Computed values

At the r2SCAN+rVV10 level, an F atom (bonded to Ti of the surface) of adsorbed atomic F on TiN(111), with a full layer of O in the places of the next N, and H on one O in three (coverage 1.08 per nm²) (remark: an idealized termination; a bond of the surface opens) shows a bond length F-Ti (to the surface) of 1.78 Å and a height above the adsorbate-free surface's top heavy atom of 2.4 Å.